DFT results

Q: What does vdW-DF give for Al3N4Sc [No. 160] ((0001) in-plane biaxial strain of +1.5%)?
A: The volume is 12 Å³ per atom.

Task: estimate the r2SCAN result for Cu2GaInSe2Te2 [No. 5].
Answer: volume 26 Å³ per atom

Q: What does MS-PBEl give for Y3Au3Ag3Al2Ga [Imm2]?
A: The volume is 20 Å³ per atom.

Q: What does r²SCAN+D3(BJ) give for ScIn3AlN5 [R3m] (+3% uniaxial strain along [1-100])?
A: The volume is 14 Å³ per atom.